## Au2SO4 [Fddd]
HSE06 results
theoretical minimum direct band gap: 2.560 eV

## YScInN3 [C2/m, #12], C2/m-ordered, unlike-pair fraction 57%
PBEsol results
ΔE relative to the C2/m ordered structure (71% unlike pairs): -13.31 meV per atom

## BaTiO3 (BTO) [Pm-3m, #221], in the BaTaO3 lattice
r2SCAN results
Voigt–Reuss–Hill shear modulus: 95.23 GPa
Hill-averaged Young's modulus: 229.3 GPa
elastic constant C11: 223.4 GPa
elastic constant C12: 81.68 GPa
elastic constant C44: 116.0 GPa
expt.: unstrained BaTiO3 (P4mm): shear modulus = 38 GPa (ceramic, 298 K, about 99% dense, ultrasonic); unstrained BaTiO3 (cubic, Pm-3m): Young's modulus = 120 GPa (ceramic, above Tc), C11 = 214 GPa, C12 = 140 GPa, C44 = 108 GPa (single crystal, paraelectric phase)

## CaPb5SnGeO2 [Amm2, #38]
LDA results
volume per atom: 23.1 Å³/atom